Computed values

CdHgSe2 in P3m1, trigonal / Stillinger-Weber (force field) (remark: without LO-TO splitting) / ω_max(Γ): 249 cm⁻¹
RuSi2 in Fm-3m, cubic / SCAN (remark: without LO-TO splitting) / ω_max(Γ): 281 cm⁻¹
PdSb2 in Pa-3 / LDA (remark: without LO-TO splitting) / ω_max(Γ): 203 cm⁻¹
Co15Al4 in P4/mmm, tetragonal / SevenNet-l3i5 (machine-learned potential) (remark: without LO-TO splitting) / ω_max(Γ): 325 cm⁻¹
tetragonal CaO2 in I4/mmm / r²SCAN+rVV10 (remark: without LO-TO splitting) / ω_max(Γ): 932 cm⁻¹
Al3P2As in Pmm2, orthorhombic, +3.6% shear strain between [001] and [100] / GFN1-xTB (tight binding) (remark: without LO-TO splitting) / ω_max(Γ): 417 cm⁻¹
TiHfCN in P4/mmm, tetragonal, +0.75% biaxial strain in the (001) plane / PBE (remark: without LO-TO splitting) / ω_max(Γ): 631 cm⁻¹
KScHf2O6 in Amm2, orthorhombic / SevenNet-0 (machine-learned potential) (remark: without LO-TO splitting) / ω_max(Γ): 787 cm⁻¹
MoSnSi in P3_212, trigonal, -1% biaxial strain in the (0001) plane / MACE-MPA-0 (machine-learned potential) (remark: without LO-TO splitting) / ω_max(Γ): 256 cm⁻¹
Ta2O5 in Pmmn / PBEsol (remark: without LO-TO splitting) / ω_max(Γ): 996 cm⁻¹
MgZn2S3 in P3m1 / LDA (remark: without LO-TO splitting) / ω_max(Γ): 391 cm⁻¹
InTe in R3m / r²SCAN+rVV10 (remark: without LO-TO splitting) / ω_max(Γ): 206 cm⁻¹
CdNiO2 in R-3m / MACE-MPA-0 (machine-learned potential) (remark: without LO-TO splitting) / ω_max(Γ): 501 cm⁻¹
Zn2STe in P-4m2, tetragonal, -3% biaxial strain in the (001) plane / PBE (remark: without LO-TO splitting) / ω_max(Γ): 264 cm⁻¹
FeRu in P4/mmm, tetragonal / r²SCAN+rVV10 (remark: doubtful; without LO-TO splitting) / ω_max(Γ): 156 cm⁻¹
In2AsSb in P-4m2, tetragonal / PBE+D3 (remark: without LO-TO splitting) / ω_max(Γ): 201 cm⁻¹
GaAlN2 in P3m1, trigonal / PBEsol (remark: without LO-TO splitting) / ω_max(Γ): 767 cm⁻¹
TiSiO4 in Cmmm, orthorhombic, +1% biaxial strain in the (001) plane / MACE-MPA-0+D3(BJ) (machine-learned potential) (remark: without LO-TO splitting) / ω_max(Γ): 835 cm⁻¹
Ba3GeO5 in I4/mcm, tetragonal / SevenNet-0 (machine-learned potential) (remark: without LO-TO splitting) / ω_max(Γ): 689 cm⁻¹
NaMgAs in P4/nmm, tetragonal, +2.4% biaxial strain in the (001) plane / revPBE+D3(BJ) (remark: without LO-TO splitting) / ω_max(Γ): 315 cm⁻¹
WGeSi in I4mm, tetragonal, at 3 GPa / PET-OMat-S (machine-learned potential) (remark: without LO-TO splitting) / ω_max(Γ): 357 cm⁻¹
Pb2TiSiO6 in P4/mmm, tetragonal / SevenNet-0 (machine-learned potential) (remark: without LO-TO splitting) / ω_max(Γ): 679 cm⁻¹
fluorite-type NiSi2, -1.5% biaxial strain in the (001) plane / PET-MAD-S 1.6 (machine-learned potential) (remark: without LO-TO splitting) / ω_max(Γ): 354 cm⁻¹
TaNbP2 in Cm, monoclinic / PET-MAD-S 1.6 (machine-learned potential) (remark: without LO-TO splitting) / ω_max(Γ): 456 cm⁻¹